First-principles data

compound & symmetry & case & method & remark & result & experiment \\
\hline
cubic InTe & Fm-3m & Ta incorporated on the In sublattice ($\mathrm{Ta_{In}}$), site fraction 1/16 & r2SCAN+SOC & - & substitutional energy 1.0 eV & - \\
hexagonal IrSb$_{2}$Zr$_{6}$ & P-62m & - & TM & - & computed band gap 0.0 eV & - \\
tetragonal C$_{3}$NbTaV & I4mm & (1 1 0) surface, 6.5 Å thin film & vdW-DF2 & - & workfunction 4.0 eV & - \\
ZrIr2Pt & P4/mmm & - & r2SCAN & - & a 3.999 Å; c 3.918 Å & - \\
trigonal Ag$_{3}$CaSr$_{2}$ & P-3m1 & (10-10) surface, 13.9 Å thin film & HSE06 & doubtful: it includes the strain energy of another functional's geometry & surface energy per unit area 0.6 J m⁻² & - \\
monoclinic Ni$_{4}$SSe$_{6}$Te & Cm & - & MS0 & - & average DOS within approximately ±0.4 eV of the Fermi level 0.430 states/eV per atom & - \\
D019 InTi$_{3}$ & - & Ge incorporated on the Ti sublattice ($\mathrm{Ge_{Ti}}$), site fraction 1/18 & PBEsol & - & substitutional energy -0.4 eV & - \\
rhombohedral MnPt$_{3}$Sb$_{8}$ & R-3 & neutral Sb vacancy ($\mathrm{V_{Sb}}$) (next to 3 Pt and 1 Sb), supercell of 24 atoms & r2SCAN & not the ground state & average DOS within approximately ±0.4 eV of the Fermi level 0.275 states/eV per atom; spin polarisation near the Fermi level 7.57 %; net spin magnetisation per cell 6.917 μB; largest on-site spin moment 3.637 μB & - \\
Hf2Ni2Zn3 & C2/m & (100) surface, 12.3 Å film & r2SCAN & - & surface energy per unit area 2.1 J m⁻² & - \\
Sc2TiSnN & P4/mmm & Fe substituting for Sn, 12.5% Fe & HSE06 & doubtful: the cells may be in different spin or electronic states, so their differences needn't come from the stated change & average DOS within approximately ±0.4 eV of the Fermi level 0.369 states/eV per atom & - \\
trigonal InSb$_{5}$Te$_{9}$ & P31m & - & rev-vdW-DF2 & - & computed band gap 0.0 eV & - \\
hexagonal CuMgSb & P6$_{3}$mc & (10-10) surface, 7.5 Å thin film & r2SCAN+SOC & - & computed band gap 0.0 eV & - \\
trigonal Au$_{3}$C$_{6}$KN$_{6}$Ni & P312 & Ge incorporated on the C sublattice ($\mathrm{Ge_{C}}$), site fraction 1/12 & HSE06 & - & a 7.151 Å; c 7.655 Å; mean distance between the dopant and the closest atom 1.636 Å; relative change in volume per atom 1.696 % & - \\
stannite-type CdCu$_{2}$S$_{4}$Sn & - & Pt incorporated on the Cd sublattice ($\mathrm{Pt_{Cd}}$), site fraction 1/4 & HISS & doubtful: the run may have ended in a false, metastable or unconverged electronic or spin state & computed largest E$_{g}$ near the Fermi energy 0.207 eV; computed gap between the highest occupied and lowest unoccupied levels 0.000 eV & undoped CdCu2S4Sn (tetragonal, I-42m): band gap = 1.38 eV \\
YAgS2 & P2/m & (100) surface, 13.0 Å film & LDA & - & VBM depth below vacuum 5.3 eV & - \\
monoclinic AgCNO & P2$_{1}$/m & - & rev-vdW-DF2 & - & bulk modulus B 18 GPa & - \\
monoclinic S$_{3}$Sc & P2$_{1}$/m & - & r2SCAN+D3(BJ) & - & average volume per atom 17 Å³ per atom & - \\
trigonal BiGeNaTe$_{3}$ & P3m1 & - & MACE-MPA-0 (machine-learned potential) & - & lowest ω$_{opt}$(Γ) (< 0 if imaginary) 43.93 1/cm & - \\
Ga2BAs2Sb & Imm2 & - & r2SCAN & - & Voigt–Reuss–Hill shear modulus 57.82 GPa; Young's modulus E in the Hill approximation 139.8 GPa; Poisson's ratio (Hill) 0.209; polycrystalline longitudinal sound velocity 5.332 km/s; transverse acoustic velocity v$_{T}$ in polycrystalline form 3.232 km/s; elastic-constant Debye temperature T$_{D}$ 384.9 K & - \\
monoclinic ordered Sc$_{0.5}$Al$_{0.5}$N & C2/m & - & HSE06 & - & computed largest E$_{g}$ near the Fermi energy 1.934 eV; computed gap between the highest occupied and lowest unoccupied levels 1.934 eV & - \\
Hf3GeO8 & P2/m & neutral O vacancy (site 4 of 4), 24-atom cell & sX-LDA & - & computed largest E$_{g}$ near the Fermi energy 3.094 eV; computed gap between the highest occupied and lowest unoccupied levels 0.443 eV & - \\
Sc6Au5Ga & Cmmm & (010) surface, 14.3 Å film & r2SCAN & - & workfunction 3.8 eV & - \\
La2Rh3Ge & P63/mmc & Al substituting for Ge, 1 in 6 & r2SCAN+D3(BJ)-ATM & - & average DOS within approximately ±0.4 eV of the Fermi level 0.610 states/eV per atom & - \\
TaRu & Cmmm & (010) surface, 10.1 Å film & v2-sregTM & - & workfunction 4.2 eV & - \\
trigonal Ca$_{2}$N$_{2}$Sr & P-3m1 & (11-20) surface, 9.8 Å thin film & PBEsol+D3 & - & VBM depth below vacuum 2.0 eV & - \\
tetragonal P$_{2}$Pa & P4/nmm & - & EV93 & - & average DOS within approximately ±0.4 eV of the Fermi level 0.742 states/eV per atom & - \\
PS$_{4}$Sc & - & neutral S vacancy ($\mathrm{V_{S}}$) (site 4 of 4) in a sheet, supercell of 36 atoms & HSE06 & - & out-of-plane distance between the outermost atoms 5.014 Å; average outward relaxation of the first-neighbor shell around the defect -0.352 Å; maximum atomic displacement in the host lattice 0.536 Å & - \\
orthorhombic NiPd$_{2}$Te$_{2}$ & Ibam & (0 1 0) surface, 11.3 Å thin film & HISS & - & average DOS within approximately ±0.2 eV of the Fermi level 0.382 states/eV per atom & - \\
In2Ga2AlN5 & C2 & - & r2SCAN & - & computed band gap 1.4 eV & - \\
monoclinic NbS$_{3}$SeW & Pm & - & r2SCAN+D3(BJ) & - & average DOS within approximately ±0.2 eV of the Fermi level 0.389 states/eV per atom & - \\
tetragonal ScW & P4/nmm & (1 0 0) surface, 11.2 Å thin film & HSE06 & - & average DOS within approximately ±0.2 eV of the Fermi level 0.776 states/eV per atom & - \\
tetragonal H$_{6}$KMg$_{2}$Rb & P4/mmm & Ba incorporated on the K sublattice ($\mathrm{Ba_{K}}$), site fraction 1/4 & WC & - & computed largest E$_{g}$ near the Fermi energy 2.182 eV; computed gap between the highest occupied and lowest unoccupied levels 0.000 eV & - \\